DFT results

Within r2SCAN+rVV10, a shorted capacitor of polar (Pca21) Hf0.5Zr0.5O2 (001) on Ti-ended TiN(111) and under Mo(110) (8 cation planes thick, ordered alloy, rock-salt TiN and bcc Mo strained to fit the film, abrupt single-domain model, polarization counted from cubic fluorite, polarized toward the top interface, at the interface that the polarization points toward) (remark: not checked against measurements) is found to have an areal density of contacts from the film's Hf to the electrode's Mo of 13.9 per nm², a shortest length of contacts from the film's Hf to the electrode's Mo of 2.80 Å and a mean length of contacts from the film's Hf to the electrode's Mo of 3.25 Å.